First-principles data

the H interstitial near the SiO2/Si(001) interface (model 3) (host a-SiO2, depth from interface 1: 1.3 Å, bonded neighbors: 1 Si at q = +1, 1 Si at q = -1) was studied in r2SCAN meta-GGA (remark: one site in one model; its rebonding leaves an atom further out short of a bond; the H stays a proton, with its electrons on the stack's own atoms; the same calculation in HSE06 missed its lab check), where its effective electron correlation energy, U_eff, of the defect in charge state 0 equals -0.41 eV.
Within HISS, a near-interface Si vacancy in SiO2/Si0.75Ge0.25(110) with the Si0.75Ge0.25 strained to match Si (at a depth of 6.5 Å in the Si0.75Ge0.25 from interface 2, with 2 Ge + 2 Si as nearest neighbors) (remark: one site in one model; a nearby site is lower; a lower state of another sort isn't counted; the defect moves or rebonds away from this site; the same calculation in HSE06 missed its lab check) is found to have an effective electron correlation energy, U_eff, of the defect in charge state -2 of 0.16 eV.